Simulation summary

| compound | space group | case | method | Voronoi atomic spin population ρ [electrons] |
|---|---|---|---|---|
| diamond cubic Si | Fd-3m | Au on Si's site next to interstitial F, charge +1, spin 1/2, about Cs symmetry, nucleus: Si with 3 Si at 2.34 Å and 1 Au at 2.46 Å, with the most spin | DD-PBE0 on HSE06 geometries | 0.260 |